{"compound": "Cu3AsS4", "space_group": "P-43m, #215", "system": "Sc_{Cu}, 1 in 12", "method": "r²SCAN", "substitutional energy [eV]": -2.89}
{"compound": "VCr2Mn(110) surface", "space_group": "F-43m, #216", "system": "4.0 Å film", "method": "rMS-RPBEl", "remark": "doubtful: the cells may be in different spin or electronic states, so their differences needn't come from the stated change", "E_vac − E_F [eV]": 4.26}
{"compound": "CrRh8(110) surface", "space_group": "I4/mmm, #139", "system": "11.3 Å film", "method": "rev-vdW-DF2", "near-Fermi-level density of states (DOS, window half-width ≈ 0.2 eV) [states/eV per atom]": 1.270}
{"compound": "Sn3Ge9Si2", "space_group": "P1", "system": "neutral Si vacancy (site 2 of 2), 28-atom cell, from the pure elements", "method": "rev-vdW-DF2", "remark": "doubtful: it includes the strain energy of another functional's geometry", "ΔE_f [eV]": 0.88}
{"compound": "YZr2N3(001) surface", "space_group": "I4/mmm, #139", "system": "7.0 Å film", "method": "HSE", "near-Fermi-level density of states (DOS, window half-width ≈ 0.2 eV) [states/eV per atom]": 0.201}
{"compound": "FeCo2Al8", "space_group": "Immm", "method": "PBEsol+DMFT", "remark": "not the ground state", "largest long-lived d-shell local moment in the paramagnetic state [μ_B]": 0.641, "largest unscreened (instantaneous) d-shell local moment [μ_B]": 1.738}
{"compound": "Mg2Ir2Si", "space_group": "C2/m, #12", "method": "r²SCAN", "lattice parameter a [angstrom]": 8.632, "cell length b [angstrom]": 8.631, "c-axis lattice parameter [angstrom]": 4.357}
{"compound": "Co2Se3", "system": "(0001) film, about 10 Å thick, with Cr for the outermost Co", "method": "HSE", "computed bandgap [eV]": 0.00}
{"compound": "SrPd2GaSi", "space_group": "P4/nmm, #129", "system": "neutral V_{Si}, 40-atom cell, from the pure elements", "method": "r²SCAN", "ΔE_f [eV]": 1.42}
{"compound": "Sc4Pt3Ag", "space_group": "R-3m, #166", "system": "Ti_{Sc} (8-fold site), 1 in 16", "method": "HISS", "near-Fermi-level density of states (DOS, window half-width ≈ 0.4 eV) [states/eV per atom]": 0.453}
{"compound": "TiNb", "system": "(110) film, about 14 Å thick, with Fe for the outermost Nb", "method": "LDA", "computed bandgap [eV]": 0.00}
{"compound": "HgZnS2(010) surface", "space_group": "Pmn2_1, #31", "system": "8.0 Å film", "method": "GGA-PBEsol", "E_vac − E_VBM [eV]": 5.73}